Calculations on BiFeO4 (I4_1md, no. 109) with r2SCAN+U yield a bulk modulus B0 of 169 GPa. With r2SCAN, we obtain for NbVW6 (Cmmm, no. 65) an unscreened intraband plasma energy of 6.58 eV, a minimum unscreened plasma energy over polarizations of 6.44 eV, a position of the lowest plasmon resonance of 15.52 eV, a localized surface plasmon resonance quality factor −ε1/ε2 at 633 nm of 0.10, a fraction of incident sunlight absorbed by an opaque specimen of 36 % and a daylight transmittance of a 10 nm film of 19 %. Calculations on NbPdPt2 (Pmmn, no. 59) with r2SCAN yield an enthalpy of formation of -0.68 eV/atom. Calculations on (C8H12N2)(C2H2O4) (P-1, no. 2) with r2SCAN+rVV10 yield a number of electrons in occupied 2p states per N atom of 3.5 and a centre of gravity of the occupied N 2p states with respect to the top of the valence band of -4.18 eV. With r2SCAN+rVV10, we obtain for InAtBr2 (C2/m) a bromine electric field gradient (Vzz) of -26.4 ×10²¹ V/m², a (Vxx − Vyy)/Vzz at the Br site of 0.38, an absolute value of the nuclear quadrupole coupling constant of bromine of 197 MHz and a highest-frequency Br NQR line of 101 MHz. Calculations on NiPO4 (Pnma) with r2SCAN+U yield a net spin moment of 0.17 μ_B/atom. With r2SCAN, we obtain for Hf (P6_3/mmc, no. 194) a DOS at the Fermi level (SOC included) of 1.17 per eV per atom and a cohesive energy with SOC of 5.96 eV/atom. In the lab, Hf (α, A3, P63/mmc) shows a cohesive energy of 148 kcal/mol, or 6.418 eV per atom (heat of sublimation at 298 K). Calculations on K4(H6TeO6)(P4O12)·2H2O (C2/c, no. 15) with r2SCAN yield an enthalpy of formation of -1.76 eV/atom. Calculations on F5MgTi (C2/c, no. 15) with r2SCAN+U yield a number of electrons in occupied 3d states per Ti atom of 1.9, a centre of gravity of the occupied Ti 3d states with respect to the top of the valence band of -3.44 eV, a number of electrons in occupied 2p states per F atom of 5.7 and a centre of gravity of the occupied F 2p states with respect to the top of the valence band of -5.53 eV. With r2SCAN, we obtain for Ca2IrPtZn (Imm2, no. 44) a spectral extent of optical hyperbolicity of 0.00 eV and a mean imaginary part of the interband dielectric function from 800 to 2500 nm of 20. With HSE06, we obtain for MoNiO9P2Zn (Pnma, no. 62) a calculated Eg (direct) of 2.01 eV. With r2SCAN + spin-orbit coupling, we obtain for AsCaZn (C2/m, no. 12) a valence-band spin splitting of 0.00 meV, a linear-in-k valence-band spin-splitting parameter of 0.00 eV Å, a conduction-band spin splitting of 0.00 meV and a spin-splitting parameter α of the conduction band of 0.00 eV Å. Calculations on PbO2 (I4/m) with r2SCAN yield a distance between the nearest lead and oxygen atoms of 2.16 Å. Calculations on Sc2MgAg2 (P4/mbm) with r2SCAN yield a number of electrons in occupied 3d states per Sc atom of 1.9, a DOS-weighted average of E − EF over occupied Sc 3d states of -1.52 eV, a number of electrons in occupied 4d states per Ag atom of 9.7 and a DOS-weighted average of E − EF over occupied Ag 4d states of -5.51 eV. Calculations on BaCuSbSe3 (Pbam, no. 55) with r2SCAN+rVV10 yield an electron band mass of 0.45 mₑ. Calculations on F15OSn6Ta (Cc, no. 9) with r2SCAN yield a V/N of 17.9 Å³/atom. Calculations on CaLaMnSnO6 (P1) with r2SCAN+U yield a hole effective mass along a direction 8° from [110] of 0.60 mₑ, a hole effective mass at 14° from the normal to the ab plane of 2.3 mₑ and a hole effective mass along a direction 15° from [1−10] of 2.5 mₑ. With r2SCAN+rVV10, we obtain for C12H8F2N2 (P2_1/c, no. 14) a nitrogen electric field gradient (Vzz) of -11.0 ×10²¹ V/m², a (Vxx − Vyy)/Vzz at the N site of 0.27, an absolute value of the nuclear quadrupole coupling constant of nitrogen of 5.42 MHz, a highest-frequency N NQR line of 4.43 MHz, a fluorine electric field gradient (Vzz) of 27.4 ×10²¹ V/m² and a (Vxx − Vyy)/Vzz at the F site of 0.21. With r2SCAN, we obtain for Al2V3W3 (Pmm2, no. 25) an elastic constant C44 of 71.1 GPa, an elastic constant C55 of 74.9 GPa and an elastic constant C66 of 85.8 GPa. Calculations on Pt9VZn2 (P4/mmm, no. 123) with r2SCAN yield a d ln M/d ln V of 3.58 and a modulus of hydrostatic compression of 243 GPa. With r2SCAN, we obtain for Nb2O15Ti2Y4 (Imm2, no. 44) an absolute value of the nuclear quadrupole coupling constant of niobium of 37.0 MHz and a highest-frequency Nb NQR line of 5.74 MHz. Calculations on Ni12Sc (I4/mmm, no. 139) with r2SCAN yield an avg. Bader vol. (Sc) of 10.4 Å3 and an avg. Bader vol. (Ni) of 11.6 Å3. Calculations on BaCaSi4 (Pbam, no. 55) with r2SCAN yield an unscreened plasma frequency of 2.61 eV, a Fermi velocity vF (rms) of 3.79 ×10⁵ m/s, a resistivity–mean free path product (ρλ) of 30.2 ×10⁻¹⁶ Ω m², a smallest principal plasma frequency of 1.81 eV, a Drude plasma energy (maximum over directions) of 3.15 eV and a product of resistivity and electron mean free path along the most favourable axis of 22.4 ×10⁻¹⁶ Ω m². Calculations on Rb4LiPu3O12 (Fmm2) with r2SCAN yield an a-axis hole mass mh,a of 3.1 mₑ and a mh* along b of 20 mₑ. Calculations on Ba3Fe2MnO8 (P-3m1, no. 164) with r2SCAN+U yield a V/N of 14.8 Å³/atom. Calculations on Er2O5S2Ti2 (I4/mmm, no. 139) with r2SCAN yield an avg. Bader vol. (Er) of 12.9 Å3, an avg. Bader vol. (Ti) of 7.3 Å3, an avg. Bader vol. (O) of 14.3 Å3 and an avg. Bader vol. (S) of 22.9 Å3. Calculations on AgPd8Te2 (C2/m, no. 12) with r2SCAN yield a number of electrons in occupied 5p states per Te atom of 3.9 and a DOS-weighted average of E − EF over occupied Te 5p states of -4.95 eV. Calculations on O12P4W (C2/c, no. 15) with HSE06 yield a calculated Eg (direct) of 2.14 eV. Calculations on Nb12VSn3 (Pmmm) with r2SCAN yield a V/N of 18.3 Å³/atom. Calculations on B2K2O6Pu (R-3m, no. 166) with r2SCAN yield a Pu spin moment magnitude (with SOC) of 3.41 Bohr magnetons and a net spin magnetisation including spin-orbit coupling of 3.86 μB per formula unit. With r2SCAN, we obtain for Sc4Rh3Ag (P4/mmm) a lightness in the CIE L*a*b* color space of 72, a color coordinate a* of 8, a yellowness (b*) of 17 and a CIELAB chroma of 19. With r2SCAN, we obtain for Ca3Ni7Pt2 (R-3m, no. 166) a Ca 3d partial density of states at the Fermi level per eV per Ca atom of 0.14, a Ni 3d partial density of states at the Fermi level per eV per Ni atom of 0.70 and a Pt 5d partial density of states at the Fermi level per eV per Pt atom of 0.36.